First-principles data

Hg₂PbSe₄Sn [R3m]; PET-OMat-S (machine-learned potential); mean atomic volume 26.6 Å³/atom
Ba2Li6In [P-3m1], +3% uniaxial strain along [0001]; PET-OMat-S (machine-learned potential); mean atomic volume 29.1 Å³/atom
FeMn₈NiTi₁₀ [I4/mmm]; r2SCAN (remark: doubtful: the cells may be in different spin or electronic states, so their differences needn't come from the stated change); mean atomic volume 13.0 Å³/atom
Ni₇Pd₂ [P-62m]; r2SCAN; mean atomic volume 11.8 Å³/atom
Co₄Pd [I4/mmm], under biaxial strain of +1.5% in the (100) plane; PBEsol; mean atomic volume 11.6 Å³/atom
Pb₇STe₆ [C2/m], under biaxial strain of +1% in the (001) plane; r2SCAN; mean atomic volume 34.1 Å³/atom
GeMg₂O₆Si [Cc], ε_[001] = -1.2%, uniaxial; MACE-MPA-0 (machine-learned potential); mean atomic volume 10.9 Å³/atom
Co₃GeSi₂Ti₃ [P-6]; PBEsol; mean atomic volume 12.8 Å³/atom
Pt3TiTeSe7 [Cm], -0.8% biaxial strain in the (001) plane; r²SCAN+D3(BJ); mean atomic volume 22.3 Å³/atom
Ag₉Cu [C2/m]; EAM (force field); mean atomic volume 16.6 Å³/atom
YZrTiNi9 [R3m], +2% biaxial strain in the (0001) plane; PBEsol; mean atomic volume 13.1 Å³/atom
Mg2Pd [Fm-3m]; r2SCAN; mean atomic volume 20.5 Å³/atom
Hf₄S₂Se₅Te [P3m1]; rev-vdW-DF2; mean atomic volume 24.6 Å³/atom
CNb₂Pb [P6₃/mmc]; r2SCAN; mean atomic volume 16.7 Å³/atom
Ga₆InP₇ [I-4m2], under biaxial strain of -1% in the (110) plane; PET-OMat-S (machine-learned potential); mean atomic volume 21.4 Å³/atom
Ru₂Si [P6₃/mmc]; PET-OMat-S (machine-learned potential); mean atomic volume 13.4 Å³/atom
AlCoMn₂ [F-43m], under biaxial strain of +1.5% in the (110) plane; PBEsol (remark: doubtful); mean atomic volume 11.5 Å³/atom
MgLaAu2Zn2 [C2/m]; mBEEF; mean atomic volume 20.4 Å³/atom
Ni₂SeTeY₇ [Imm2]; HSE06; mean atomic volume 25.6 Å³/atom
Pt₂S₃Se₃Sn [P3m1]; HSE06+D3; mean atomic volume 21.3 Å³/atom
GeSiTe₂Y₄ [Imma], Imma ordered phase, 62% dissimilar pairs; PBEsol; mean atomic volume 26.2 Å³/atom
Pd₃Pt₂ [I4/mmm]; r2SCAN; mean atomic volume 15.0 Å³/atom
Ag₆CaGe₂ [P4/mmm], under biaxial strain of +1% in the (001) plane; HSE06; mean atomic volume 19.6 Å³/atom
NaO₂Yb [R-3m]; PET-OMat-S (machine-learned potential); mean atomic volume 13.5 Å³/atom